First-principles data

crystal; symmetry; case; functional; result
SrSiTeO6; P312; (0001) surface, ending in half a plane of Sr over 3 O, from the bulk band edges; hybrid DFT (HSE06); EA -0.23 eV
monoclinic zirconium(IV) oxide; -; complex of Zr-site Ta and Zr-site Sc (TaZr–ScZr); DFT (r2SCAN); E_rel (lowest found at r = 4.56 Å, q = 0, zero at the nearest pair) 0.10 eV